First-principles data

r2SCAN shifted to the HSE06 gap predicts that Na3Mg2IrO6 [C2/m] has a refractive index at 589 nm (along b) of 0.10, a refractive index at 589 nm (along a) of 0.24 and a refractive index at 589 nm (perpendicular to the ab plane) of 2.72.
r2SCAN+rVV10 shifted to the HSE06 gap gives LiHgUCl6 [P312] a refractive index at 589 nm (across c) of 1.59 and a refractive index at 589 nm (along c) of 0.96.